Relaxed structures from a DFT study of a Si dangling bond (backed by one Ge, one O and one Si) near the interface of HfO2/SiO2 on Si0.5Ge0.5(001) strained to Si

They can include metastable forms and reference structures, such as a clean host or a free molecule. Learned potentials proposed many of the starting structures, and made any amorphous part.

A reaction's end (Ge40H6Hf33NO130Si82, net moment 1 μB), relaxed in r2SCAN:
292
Lattice="10.8885 0 0 0 10.8885 0 1.0953 -0.3708 38.3968" pbc="T T T"
O 2.85 2.732 -0.003
O 8.314 8.11 0.046
Si 9.463 9.257 0.139
Si 4.037 3.846 0.161
Si 1.972 7.038 0.24
Si 4.039 9.421 0.228
Si 1.597 1.725 0.265
Si 7.215 6.953 0.343
Si 7.487 1.793 0.425
Si 9.12 3.601 0.435
Si 0.205 8.091 1.436
Si 2.833 0.076 1.492
Si 5.648 2.734 1.54
Ge 5.604 8.208 1.531
Si 8.478 0.028 1.569
Si 3.028 5.472 1.575
Ge 0.075 2.779 1.673
Si 8.309 5.395 1.677
Si 4.255 1.364 2.908
Si 9.763 6.773 2.934
Ge 1.542 9.499 2.883
Ge 7.018 9.585 2.943
Ge 1.555 4.177 2.976
Ge 4.32 6.823 3.028
Ge 9.755 1.301 3.108
Ge 6.931 4.074 3.062
Si 5.585 0.008 4.342
Si 2.918 2.726 4.305
Si 8.387 8.152 4.295
Si 8.36 2.719 4.415
Si 0.172 5.472 4.404
Si 2.924 8.207 4.354
Ge 5.636 5.467 4.497
Ge 0.26 10.82 4.452
Ge 6.982 1.341 5.756
Ge 1.621 1.388 5.805
Ge 4.192 4.072 5.8
Si 9.725 4.08 5.787
Ge 1.573 6.827 5.754
Ge 7.069 6.858 5.826
Si 4.274 9.536 5.773
Ge 9.677 9.484 5.791
Si 2.96 0.001 7.199
Si 8.355 0.009 7.17
Ge 5.622 2.719 7.183
Si 11.062 2.712 7.18
Si 8.401 5.433 7.196
Si 2.902 5.486 7.194
Ge 11.077 8.14 7.21
Si 5.618 8.184 7.188
Si 9.704 1.347 8.563
Ge 4.282 1.366 8.638
Ge 1.556 4.092 8.565
Ge 7.006 4.095 8.598
Si 4.276 6.804 8.581
Ge 9.702 6.788 8.65
Ge 1.572 9.535 8.599
Ge 7.02 9.532 8.582
Si 11.007 -0.041 9.956
Si 8.354 2.682 9.969
Si 2.952 2.797 9.986
Si 5.605 5.443 9.982
Si 2.949 8.159 9.984
Si 8.361 8.195 10.024
Ge 5.687 0.013 10.054
Ge 11.087 5.416 10.057
Ge 1.566 1.336 11.213
Ge 9.629 4.048 11.414
Si 4.311 4.109 11.433
Ge 1.6 6.827 11.429
Ge 6.977 6.804 11.373
Ge 4.297 9.507 11.425
Si 9.694 9.523 11.445
Ge 7.072 1.373 11.514
Si 2.905 0.072 12.677
Ge 11.055 2.587 12.678
Si 2.987 5.485 12.822
Si 8.306 5.473 12.805
Si 11.055 8.168 12.804
Si 5.643 2.743 12.858
Ge 5.674 8.156 12.906
Si 8.367 -0.075 12.951
Ge 1.557 4.009 13.966
Ge 1.536 9.639 14.049
Si 4.273 1.319 14.141
Si 9.689 6.809 14.17
Ge 9.807 1.26 14.283
Ge 6.95 4.154 14.287
Ge 4.171 6.914 14.372
Ge 7.025 9.505 14.485
Si 10.959 5.218 15.287
Si 2.677 2.497 15.369
Si 8.706 3.022 15.458
Si 3.209 8.843 15.539
Si 5.047 10.445 15.513
Si 5.818 5.793 15.661
Si 8.254 7.82 15.777
O 1.736 1.276 15.918
O 9.852 4.125 15.924
O 7.045 6.773 16.112
Si 11.114 0.763 16.243
N 1.208 6.015 16.276
H 2.092 5.561 16.453
O 3.056 3.341 16.721
O 8.1 2.288 16.789
H 5.301 0.041 16.901
O 11.237 10.187 16.947
H 0.996 6.661 17.018
O 5.106 5.4 17.074
O 2.561 8.691 17.068
H 10.572 1.641 17.299
O 8.953 8.065 17.259
Si 1.328 9.335 17.919
Si 7.848 2.725 18.324
Si 2.596 3.345 18.279
O 6.456 3.549 18.308
O 10.029 5.886 18.315
O 1.071 3.925 18.426
Si 5.297 4.653 18.486
Si 9.8 7.478 18.522
O 11.278 8.162 18.539
O 9.226 3.454 18.818
O 2.697 1.845 18.854
O 3.809 4.192 18.977
Si 10.506 4.468 18.97
O 1.957 10.221 19.114
O 7.485 1.463 19.242
O 5.913 5.605 19.643
Si 2.098 0.757 19.879
O 9.029 7.749 19.949
O 0.608 1.31 20.242
O 6.701 10.068 20.302
O 10.73 4.738 20.539
Si 7.562 0.549 20.561
O 9.161 0.275 20.754
Si 6.4 5.203 21.14
O 2.983 0.611 21.213
Si 10.413 1.051 21.388
O 7.849 4.546 21.392
Si 9.224 8.003 21.547
Hf 6.026 8.811 21.639
O 5.308 4.162 21.776
O 6.409 6.675 21.845
O 7.101 1.222 21.95
O 10.4 8.962 21.897
O 3.282 5.77 21.99
O 10.05 2.431 22.233
Hf 9.734 4.476 22.156
O 4.173 8.245 22.207
O 9.346 6.592 22.4
O 7.888 8.586 22.377
O 2.87 3.158 22.506
Si 3.912 4.378 22.527
O 1.575 7.705 22.476
O 11.057 0.289 22.668
Si 3.04 7.197 22.696
O 5.421 10.291 22.897
Hf 3.175 1.05 23.132
Hf 0.716 9.244 23.447
O 11.314 4.827 23.469
O 2.606 9.967 23.612
Hf 7.61 6.653 23.662
Hf 6.606 0.867 23.848
O 4.932 1.976 23.908
O 1.607 1.823 24.062
O 6.495 5.024 24.143
O 3.863 4.617 24.182
Hf 10.456 1.549 24.291
O 8.429 1.996 24.324
O 8.883 4.879 24.274
O 3.374 7.221 24.371
O 5.908 7.633 24.367
Hf 4.465 9.208 24.448
Hf 1.866 3.84 24.5
O 11.488 7.839 24.983
Hf 10.456 6.043 25.059
O 8.76 7.467 25.113
O 10.658 10.608 25.06
O 6.247 10.166 25.208
Hf 7.526 3.62 25.336
Hf 5.067 5.939 25.309
O 3.741 0.352 25.374
O 11.021 3.088 25.585
O 1.406 5.492 25.791
O 6.607 1.684 25.867
Hf 4.571 2.211 26.049
O 2.742 3.018 26.221
O 5.613 4.025 26.253
Hf 2.183 7.329 26.333
O 3.743 8.786 26.35
O 6.729 6.28 26.645
O 3.786 6.037 26.831
O 8.628 9.777 26.846
O 9.816 6.003 26.933
Hf 6.843 -0.236 27.076
Hf 8.325 7.596 27.109
Hf 10.547 10.425 27.114
O 1.48 0.783 27.168
O 8.023 3.765 27.227
O 1.307 9.127 27.191
Hf 3.045 10.483 27.227
O 9.949 1.459 27.352
Hf 0.965 2.722 27.482
O 4.719 0.893 27.672
O 6.519 8.824 27.876
Hf 6.537 4.922 28.215
O 9.999 7.954 28.344
O 1.972 6.912 28.394
O 7.293 1.14 28.51
O 10.416 3.92 28.524
O 2.268 3.799 28.639
Hf 8.903 2.501 28.699
O 4.933 3.67 28.771
Hf 3.404 5.48 28.815
O 8.049 6.18 28.871
Hf 9.981 5.86 29.075
O 5.252 6.393 29.168
O 2.797 9.73 29.187
O 10.647 10.341 29.196
Hf 0.86 8.518 29.302
Hf 5.627 1.886 29.528
O 0.953 1.873 29.665
O 7.326 3.475 29.725
Hf 5.793 8.333 29.709
O 5.44 10.49 29.981
O 3.757 1.512 30.214
O 11.096 6.941 30.435
Hf 2.386 2.975 30.519
O 9.306 1.886 30.592
O 2.936 5.117 30.7
O 7.409 8.205 30.687
Hf 3.636 10.368 30.84
Hf 10.928 0.496 30.906
O 9.563 4.672 31.056
O 4.429 8.473 31.204
O 0.943 9.365 31.209
O 5.876 2.512 31.559
Hf 7.956 3.248 31.717
O 1.974 0.861 31.919
O 1.082 3.693 31.967
Si 10.603 4.506 32.274
Si 7.737 8.405 32.257
O 3.527 3.383 32.39
O 7.101 4.931 32.395
O 9.197 7.844 32.523
Hf 11.189 7.872 32.467
O 9.906 0.096 32.594
O 2.419 7.216 32.579
O 7.487 9.954 32.624
Si 4.857 2.605 32.836
Hf 2.539 5.187 32.779
O 7.829 1.706 32.943
O 11.259 5.815 32.942
O 3.238 9.84 33.014
O 6.525 7.593 33.074
Si 8.432 0.247 33.237
O 4.288 1.119 33.2
Si 2.774 0.477 33.307
O 4.75 5.946 33.258
Hf 4.081 7.954 33.278
O 9.785 3.58 33.368
Si 6.399 5.94 33.41
O 5.462 3.322 34.17
O 11.217 8.72 34.258
O 1.947 0.775 34.624
O 2.465 5.195 34.738
O 7.208 5.84 34.825
O 8.285 0.063 34.86
Si 10.004 3.429 35.033
O 3.443 7.612 35.134
O 11.529 2.875 35.379
O 3.506 2.539 35.644
O 8.805 2.508 35.565
O 9.669 4.913 35.563
O 9.282 7.463 35.566
Si 5.133 2.795 35.698
Si 10.78 8.134 35.691
O 6.214 1.562 35.825
Si 1.977 1.95 35.753
Si 8.515 6.051 35.781
Si 2.468 6.447 35.76
Si 7.827 1.238 35.869
O 11.848 6.973 36.046
O 10.84 9.208 36.94
O 5.468 3.787 36.951
O 1.889 1.245 37.209
O 2.891 5.874 37.222
O 7.912 5.949 37.285
O 8.161 0.775 37.37
H 5.741 9.598 37.382
H 10.69 3.644 37.496
O 4.014 7.931 38.205

A reaction's end (Ge40H6Hf33NO130Si82, net moment 1 μB), relaxed in HSE06:
292
Lattice="10.8885 0 0 0 10.8885 0 1.0953 -0.3708 38.3968" pbc="T T T"
O 2.848 2.725 0.034
O 8.313 8.109 0.08
Si 9.462 9.252 0.148
Si 4.032 3.837 0.174
Si 1.97 7.044 0.245
Si 4.032 9.429 0.24
Si 1.598 1.716 0.282
Si 7.479 1.791 0.443
Si 7.211 6.954 0.354
Si 9.107 3.597 0.457
Si 0.202 8.089 1.446
Si 2.833 0.078 1.512
Ge 5.598 8.211 1.538
Si 8.475 0.025 1.575
Si 5.642 2.732 1.557
Si 3.023 5.473 1.577
Ge 0.068 2.778 1.682
Si 8.302 5.396 1.692
Si 4.251 1.366 2.923
Si 9.759 6.775 2.942
Ge 1.536 9.5 2.892
Ge 7.012 9.588 2.949
Ge 1.547 4.185 2.98
Ge 4.312 6.824 3.034
Ge 9.746 1.301 3.115
Ge 6.923 4.075 3.074
Si 2.911 2.733 4.308
Si 8.382 8.155 4.297
Si 5.58 0.01 4.35
Si 8.356 2.721 4.422
Si 0.164 5.476 4.412
Si 2.92 8.21 4.36
Ge 5.628 5.472 4.505
Ge 0.254 10.823 4.459
Ge 6.975 1.344 5.765
Ge 1.61 1.4 5.808
Ge 4.182 4.078 5.805
Si 9.717 4.084 5.793
Ge 1.566 6.834 5.762
Ge 7.064 6.865 5.829
Si 4.269 9.54 5.778
Ge 9.669 9.489 5.795
Si 2.952 0.011 7.192
Si 8.352 0.014 7.177
Ge 5.614 2.728 7.186
Si 11.053 2.723 7.188
Si 8.394 5.438 7.198
Si 2.895 5.493 7.198
Si 5.612 8.189 7.191
Ge 11.071 8.153 7.217
Ge 4.265 1.376 8.634
Si 9.694 1.357 8.569
Ge 1.548 4.105 8.574
Ge 6.996 4.106 8.604
Si 4.27 6.809 8.579
Ge 9.697 6.794 8.649
Ge 7.019 9.533 8.586
Ge 1.566 9.557 8.603
Ge 5.679 0.024 10.033
Si 11.001 -0.017 9.964
Si 8.348 2.697 9.971
Si 2.943 2.807 9.991
Si 5.591 5.45 9.989
Si 2.947 8.171 9.969
Si 8.356 8.187 10.03
Ge 11.08 5.432 10.064
Ge 1.544 1.375 11.237
Si 4.292 4.118 11.442
Ge 9.624 4.066 11.419
Ge 6.97 6.798 11.388
Ge 1.593 6.857 11.423
Ge 4.302 9.513 11.402
Si 9.686 9.532 11.434
Ge 7.038 1.393 11.495
Si 2.925 0.083 12.632
Ge 11.053 2.648 12.719
Si 2.98 5.522 12.817
Si 8.297 5.459 12.827
Si 11.054 8.185 12.8
Si 8.341 -0.06 12.893
Si 5.617 2.752 12.865
Ge 5.676 8.175 12.899
Ge 1.562 4.1 14.035
Ge 1.617 9.61 14.031
Si 4.245 1.311 14.132
Ge 9.747 1.269 14.237
Si 9.694 6.819 14.162
Ge 6.95 4.116 14.321
Ge 4.218 6.885 14.368
Ge 7.043 9.521 14.461
Si 2.657 2.512 15.355
Si 10.875 5.219 15.372
Si 0.557 0.203 15.506
Si 8.679 2.935 15.475
Si 3.278 8.799 15.506
Si 5.064 10.443 15.484
Si 5.848 5.788 15.66
Si 8.272 7.837 15.757
O 1.569 1.419 15.89
O 9.781 4.082 15.888
O 7.057 6.8 16.083
O 3.133 3.277 16.707
O 8.204 2.161 16.831
H 5.298 0.028 16.881
O 11.25 10.307 16.934
O 2.541 8.709 17.003
O 5.125 5.473 17.085
O 8.979 8.071 17.23
Si 1.334 9.396 17.868
O 6.533 3.585 18.122
Si 2.64 3.35 18.248
Si 7.91 2.75 18.309
O 10.162 5.928 18.253
O 1.131 3.975 18.363
Si 5.353 4.629 18.436
Si 9.859 7.504 18.484
O 11.282 8.269 18.532
O 9.279 3.519 18.745
H 5.441 8.477 18.777
O 2.715 1.872 18.866
O 3.871 4.174 18.936
Si 10.572 4.507 18.939
O 2.051 10.239 19.054
O 7.488 1.615 19.341
H 4.57 7.324 19.543
H 4.019 8.871 19.473
O 5.965 5.525 19.633
N 4.854 8.298 19.585
Si 2.128 0.765 19.868
O 9.072 7.726 19.907
O 0.631 1.279 20.226
O 6.728 10.181 20.311
O 10.749 4.738 20.512
Si 7.589 0.625 20.604
O 9.183 0.321 20.739
O 3 0.593 21.2
Si 6.398 5.17 21.161
Si 10.443 1.061 21.387
O 7.849 4.535 21.417
Si 9.208 7.99 21.512
Hf 5.954 8.822 21.521
O 5.296 4.135 21.774
O 6.348 6.645 21.839
O 10.368 8.946 21.921
O 7.15 1.27 22.004
O 3.306 5.781 22.008
Hf 9.752 4.489 22.147
O 10.091 2.441 22.23
O 7.834 8.541 22.27
O 9.333 6.583 22.369
O 4.184 8.253 22.372
O 2.864 3.16 22.508
Si 3.911 4.37 22.54
O 1.589 7.709 22.48
O 11.061 0.283 22.663
Si 3.035 7.182 22.759
O 5.376 10.326 22.873
Hf 3.184 1.026 23.136
O 11.314 4.828 23.47
Hf 0.705 9.238 23.455
Hf 7.584 6.654 23.631
O 2.584 9.973 23.631
Hf 6.587 0.857 23.853
O 4.917 1.978 23.917
O 1.614 1.82 24.058
O 3.863 4.604 24.19
O 6.5 5.019 24.157
Hf 10.463 1.547 24.285
O 8.441 1.994 24.348
O 8.884 4.871 24.252
O 3.35 7.18 24.42
O 5.908 7.599 24.417
Hf 4.485 9.186 24.427
Hf 1.865 3.83 24.509
O 11.479 7.828 24.985
Hf 10.443 6.036 25.057
O 8.742 7.439 25.1
O 10.656 10.608 25.058
O 6.262 10.145 25.193
Hf 7.534 3.614 25.339
Hf 5.071 5.916 25.337
O 3.751 0.348 25.381
O 11.028 3.073 25.587
O 1.389 5.484 25.795
O 6.599 1.672 25.858
Hf 4.566 2.201 26.046
O 2.737 3.012 26.227
O 5.618 4.009 26.264
Hf 2.179 7.315 26.339
O 3.727 8.782 26.337
O 6.725 6.262 26.676
O 8.633 9.761 26.848
O 3.779 6.024 26.852
O 9.796 5.993 26.93
Hf 6.85 -0.246 27.065
Hf 8.323 7.576 27.105
Hf 10.553 10.423 27.113
O 1.482 0.771 27.173
O 8.013 3.747 27.239
O 1.303 9.117 27.199
Hf 3.047 10.469 27.224
O 9.959 1.453 27.367
Hf 0.965 2.709 27.489
O 4.719 0.887 27.674
O 6.523 8.825 27.884
Hf 6.539 4.909 28.234
O 10.001 7.926 28.345
O 1.969 6.9 28.404
O 7.288 1.127 28.505
O 10.411 3.908 28.529
Hf 8.899 2.489 28.703
O 2.266 3.784 28.653
O 4.936 3.665 28.795
Hf 3.404 5.468 28.826
O 8.052 6.166 28.884
Hf 9.982 5.854 29.072
O 5.246 6.389 29.183
O 2.8 9.716 29.189
O 10.647 10.323 29.195
Hf 0.858 8.506 29.3
Hf 5.624 1.865 29.531
O 0.952 1.861 29.685
O 7.325 3.452 29.739
Hf 5.797 8.331 29.714
O 5.431 10.482 29.984
O 3.758 1.501 30.227
O 11.087 6.934 30.441
Hf 2.387 2.964 30.531
O 9.296 1.861 30.593
O 2.926 5.098 30.71
O 7.408 8.217 30.7
Hf 3.63 10.359 30.843
Hf 10.92 0.479 30.906
O 9.571 4.636 31.087
O 4.438 8.474 31.217
O 0.938 9.351 31.209
O 5.883 2.485 31.576
Hf 7.958 3.229 31.725
O 1.976 0.839 31.93
O 1.096 3.678 31.991
Si 10.615 4.483 32.297
Si 7.746 8.402 32.265
O 3.54 3.378 32.393
O 7.108 4.91 32.422
O 9.203 7.84 32.524
Hf 11.192 7.856 32.465
O 9.912 0.086 32.603
O 2.429 7.205 32.588
O 7.498 9.943 32.654
Si 4.859 2.59 32.844
Hf 2.547 5.178 32.785
O 11.272 5.802 32.941
O 7.848 1.697 32.963
O 3.247 9.833 33.023
O 6.542 7.58 33.08
O 4.28 1.113 33.217
Si 8.445 0.238 33.254
Si 2.775 0.465 33.317
O 4.767 5.946 33.275
Hf 4.091 7.946 33.28
O 9.816 3.568 33.407
Si 6.414 5.933 33.423
O 5.454 3.302 34.185
O 11.215 8.699 34.265
O 1.951 0.768 34.634
O 2.475 5.202 34.747
O 7.221 5.839 34.838
O 8.299 0.058 34.877
Si 10.021 3.417 35.064
O 3.458 7.615 35.142
O 11.541 2.861 35.424
O 8.826 2.493 35.593
O 9.67 4.895 35.597
O 9.298 7.445 35.59
O 3.514 2.513 35.672
Si 5.138 2.775 35.709
Si 10.791 8.123 35.7
O 6.228 1.555 35.836
Si 1.986 1.928 35.773
Si 8.524 6.04 35.798
Si 2.485 6.454 35.763
Si 7.839 1.232 35.883
O 11.869 6.979 36.063
O 5.467 3.762 36.969
O 10.84 9.194 36.954
O 1.905 1.217 37.227
O 2.906 5.886 37.229
O 7.913 5.951 37.3
O 8.154 0.777 37.39
H 5.728 9.608 37.395
H 10.67 3.643 37.52
O 3.998 7.948 38.233

A reaction's end (Ge40H6Hf33NO130Si82, net moment 1 μB), relaxed in HSE06:
292
Lattice="10.8885 0 0 0 10.8885 0 1.0953 -0.3708 38.3968" pbc="T T T"
O 2.852 2.719 0.017
O 8.318 8.102 0.068
Si 9.464 9.248 0.149
Si 4.034 3.833 0.17
Si 1.971 7.039 0.243
Si 4.035 9.42 0.235
Si 1.602 1.712 0.274
Si 7.48 1.786 0.44
Si 7.215 6.95 0.351
Si 9.109 3.59 0.452
Si 0.204 8.084 1.443
Si 2.835 0.071 1.503
Ge 5.601 8.204 1.534
Si 8.475 0.019 1.573
Si 5.643 2.727 1.552
Si 3.023 5.466 1.573
Ge 0.072 2.77 1.675
Si 8.306 5.39 1.685
Si 4.254 1.358 2.916
Si 9.762 6.766 2.937
Ge 1.541 9.492 2.886
Ge 7.015 9.579 2.946
Ge 1.551 4.173 2.975
Ge 4.316 6.815 3.029
Ge 9.752 1.292 3.11
Ge 6.927 4.069 3.068
Si 5.582 0.001 4.344
Si 2.915 2.722 4.303
Si 8.386 8.145 4.293
Si 8.36 2.714 4.414
Si 0.168 5.464 4.404
Si 2.924 8.202 4.354
Ge 5.632 5.462 4.5
Ge 0.259 10.812 4.455
Ge 6.981 1.336 5.754
Ge 1.619 1.384 5.805
Ge 4.186 4.067 5.801
Si 9.723 4.074 5.786
Ge 1.571 6.82 5.751
Ge 7.068 6.854 5.826
Si 4.272 9.53 5.772
Ge 9.673 9.477 5.791
Si 2.96 -0.004 7.195
Si 8.353 0.005 7.167
Ge 5.619 2.714 7.178
Si 11.059 2.708 7.177
Si 8.401 5.427 7.193
Si 2.9 5.484 7.192
Ge 11.075 8.133 7.206
Si 5.614 8.18 7.185
Si 9.702 1.343 8.558
Ge 4.28 1.362 8.635
Ge 1.554 4.089 8.561
Ge 7.003 4.089 8.593
Si 4.274 6.801 8.575
Ge 9.701 6.783 8.648
Ge 1.571 9.53 8.593
Ge 7.017 9.529 8.578
Si 11.004 -0.046 9.945
Si 8.353 2.677 9.961
Si 2.952 2.797 9.979
Si 5.601 5.44 9.972
Si 2.95 8.156 9.977
Si 8.359 8.191 10.017
Ge 5.687 0.01 10.05
Ge 11.086 5.411 10.054
Ge 1.565 1.332 11.198
Ge 9.626 4.043 11.407
Si 4.311 4.108 11.424
Ge 1.6 6.826 11.423
Ge 6.973 6.801 11.363
Ge 4.297 9.502 11.421
Si 9.691 9.521 11.434
Ge 7.071 1.37 11.509
Si 2.909 0.077 12.663
Ge 11.054 2.578 12.664
Si 5.64 2.743 12.847
Si 2.992 5.486 12.812
Si 8.303 5.471 12.792
Si 11.048 8.166 12.79
Si 8.366 -0.082 12.939
Ge 5.674 8.151 12.899
Ge 1.558 4.006 13.945
Ge 1.54 9.637 14.031
Si 4.272 1.319 14.129
Si 9.682 6.81 14.154
Ge 9.806 1.254 14.269
Ge 6.949 4.153 14.275
Ge 4.172 6.912 14.369
Ge 7.026 9.499 14.474
Si 10.954 5.216 15.258
Si 2.675 2.496 15.354
Si 8.707 3.02 15.441
Si 3.216 8.845 15.524
Si 5.049 10.443 15.492
Si 5.824 5.79 15.653
Si 8.254 7.817 15.77
O 1.737 1.268 15.883
O 9.848 4.127 15.891
O 7.046 6.773 16.1
Si 11.12 0.759 16.221
N 1.2 6.012 16.248
H 2.072 5.546 16.436
O 3.037 3.334 16.712
O 8.107 2.292 16.778
H 5.305 0.036 16.879
O 11.25 10.187 16.925
H 0.988 6.664 16.982
O 5.124 5.387 17.066
O 2.572 8.7 17.054
O 8.957 8.059 17.249
H 10.581 1.64 17.276
Si 1.338 9.341 17.901
Si 7.856 2.725 18.311
Si 2.592 3.347 18.27
O 6.458 3.533 18.304
O 10.042 5.896 18.322
O 1.075 3.938 18.427
Si 5.304 4.641 18.476
Si 9.811 7.487 18.513
O 11.285 8.17 18.516
O 9.227 3.467 18.797
O 2.683 1.851 18.851
O 3.814 4.185 18.957
Si 10.508 4.474 18.968
O 1.963 10.227 19.097
O 7.507 1.463 19.234
O 5.917 5.587 19.638
Si 2.092 0.758 19.869
O 9.05 7.766 19.941
O 0.599 1.292 20.238
O 6.696 10.076 20.291
O 10.717 4.725 20.538
Si 7.559 0.551 20.554
O 9.155 0.273 20.765
Si 6.391 5.2 21.141
O 2.975 0.621 21.203
Si 10.41 1.047 21.389
O 7.834 4.547 21.408
Si 9.223 7.999 21.543
Hf 6.021 8.809 21.62
O 5.294 4.171 21.778
O 6.395 6.674 21.837
O 7.09 1.223 21.938
O 10.386 8.954 21.929
O 3.273 5.78 21.999
O 10.05 2.426 22.231
Hf 9.724 4.474 22.156
O 4.176 8.249 22.21
O 9.334 6.586 22.386
O 7.878 8.572 22.357
O 2.864 3.172 22.514
Si 3.903 4.39 22.533
O 1.581 7.722 22.478
O 11.055 0.289 22.668
Si 3.041 7.209 22.701
O 5.442 10.275 22.897
Hf 3.159 1.058 23.121
O 11.294 4.822 23.475
Hf 0.72 9.251 23.455
O 2.615 9.977 23.607
Hf 7.6 6.654 23.653
Hf 6.603 0.87 23.837
O 4.917 1.96 23.898
O 1.598 1.836 24.051
O 3.858 4.625 24.185
O 6.491 5.029 24.152
Hf 10.455 1.558 24.284
O 8.424 2.003 24.322
O 8.873 4.885 24.27
O 3.374 7.232 24.372
O 5.905 7.629 24.374
Hf 4.47 9.213 24.448
Hf 1.86 3.848 24.505
O 11.485 7.844 24.985
Hf 10.447 6.049 25.057
O 8.753 7.457 25.108
O 10.661 10.624 25.062
O 6.244 10.179 25.211
Hf 7.518 3.626 25.342
Hf 5.066 5.939 25.319
O 3.733 0.354 25.384
O 11.023 3.084 25.588
O 6.597 1.696 25.848
O 1.398 5.502 25.782
Hf 4.563 2.207 26.035
O 2.736 3.02 26.216
O 5.607 4.026 26.258
Hf 2.18 7.334 26.335
O 3.733 8.794 26.347
O 6.724 6.282 26.655
O 3.778 6.045 26.834
O 8.632 9.779 26.846
O 9.81 6.01 26.932
Hf 6.849 -0.231 27.075
Hf 8.326 7.594 27.109
Hf 10.551 10.438 27.116
O 1.481 0.785 27.179
O 8.01 3.767 27.235
O 1.306 9.133 27.197
Hf 3.044 10.485 27.235
O 9.953 1.467 27.366
Hf 0.962 2.723 27.487
O 4.719 0.907 27.668
O 6.529 8.836 27.882
Hf 6.537 4.93 28.224
O 10 7.946 28.346
O 1.969 6.915 28.392
O 7.286 1.152 28.502
O 10.411 3.925 28.525
O 2.268 3.798 28.642
Hf 8.898 2.508 28.704
O 4.936 3.688 28.791
Hf 3.403 5.482 28.817
O 8.05 6.186 28.871
Hf 9.982 5.868 29.073
O 5.244 6.407 29.168
O 2.798 9.73 29.196
O 10.649 10.339 29.194
Hf 0.858 8.52 29.302
Hf 5.625 1.892 29.529
O 0.951 1.878 29.679
O 7.325 3.475 29.734
Hf 5.798 8.345 29.713
O 5.434 10.495 29.972
O 3.759 1.517 30.218
O 11.093 6.944 30.434
Hf 2.386 2.98 30.524
O 9.296 1.878 30.59
O 2.926 5.114 30.699
O 7.408 8.221 30.697
Hf 3.639 10.376 30.845
Hf 10.922 0.494 30.906
O 9.572 4.655 31.078
O 4.442 8.49 31.215
O 0.928 9.364 31.208
O 5.883 2.502 31.569
Hf 7.959 3.245 31.725
O 1.976 0.851 31.921
O 1.095 3.693 31.982
Si 10.614 4.498 32.29
Si 7.745 8.412 32.263
O 3.54 3.393 32.383
O 7.106 4.925 32.415
O 9.203 7.85 32.519
Hf 11.192 7.869 32.47
O 9.909 0.101 32.597
O 2.43 7.219 32.582
O 7.497 9.955 32.642
Si 4.858 2.604 32.838
Hf 2.548 5.193 32.781
O 11.273 5.814 32.936
O 7.843 1.708 32.953
O 3.245 9.844 33.016
O 6.541 7.594 33.079
Si 8.441 0.25 33.247
O 4.279 1.123 33.197
Si 2.773 0.477 33.31
O 4.766 5.958 33.267
Hf 4.09 7.958 33.283
O 9.812 3.578 33.394
Si 6.413 5.945 33.42
O 5.453 3.311 34.179
O 11.212 8.711 34.265
O 1.948 0.778 34.625
O 2.475 5.21 34.738
O 7.219 5.848 34.834
O 8.295 0.065 34.868
Si 10.019 3.424 35.056
O 3.455 7.62 35.138
O 11.54 2.869 35.41
O 8.823 2.498 35.579
O 9.668 4.902 35.586
O 9.295 7.452 35.581
O 3.513 2.521 35.658
Si 5.137 2.781 35.705
Si 10.788 8.13 35.7
O 6.226 1.56 35.824
Si 1.985 1.936 35.767
Si 8.522 6.047 35.795
Si 2.482 6.457 35.761
Si 7.837 1.237 35.878
O 11.865 6.981 36.051
O 5.467 3.766 36.963
O 10.841 9.197 36.953
O 1.905 1.221 37.216
O 2.902 5.884 37.223
O 7.913 5.951 37.294
O 8.155 0.781 37.381
H 5.732 9.597 37.387
H 10.666 3.629 37.51
O 4.004 7.938 38.224
